Computed values

At the HSE06 on r2SCAN+rVV10 geometries level, cubic rocksalt (B1) GaN with calcium and tin substituting 16.7% and 16.7% of the cations, respectively (relaxed lattice parameters and positions (zero stress), one Ga32Ca8Sn8N48 SQS, no configurational averaging) (remark: not checked against measurements) shows a ΔE_VBM with respect to the wurtzite phase (aligned at anion sites) of -0.30 eV and a conduction band edge position relative to the wurtzite conduction band edge, aligned at the anions of 0.18 eV.

According to HSE06 on r2SCAN+rVV10 geometries, cubic rocksalt (B1) GaN with beryllium and germanium substituting 4.17% and 4.17% of the cations, respectively (relaxed lattice parameters and positions (zero stress), one Ga44Be2Ge2N48 SQS, no configurational averaging) (remark: not checked against measurements) has a ΔE_VBM with respect to the wurtzite phase (aligned at anion sites) of 0.07 eV and a conduction band edge position relative to the wurtzite conduction band edge, aligned at the anions of -1.26 eV.

At the HSE06 on r2SCAN+rVV10 geometries level, rock salt AlN with Mg on 25% of the cation sites and Zr on 25% of the cation sites (stress-free, one quasi-random Al24Mg12Zr12N48 cell) (remark: not checked against measurements) shows a ΔE_VBM with respect to the wurtzite phase (aligned at anion sites) of -0.41 eV and a conduction band edge position relative to the wurtzite conduction band edge, aligned at the anions of -0.21 eV.

According to HSE06 on r2SCAN+rVV10 geometries, layered hexagonal (held flat) GaN with Li on 8.33% of the cation sites and Si on 16.7% of the cation sites (stress-free, one quasi-random Ga36Si8Li4N48 cell) (remark: not checked against measurements) has a ΔE_VBM with respect to the wurtzite phase (aligned at anion sites) of -0.03 eV and a conduction band edge position relative to the wurtzite conduction band edge, aligned at the anions of -0.23 eV.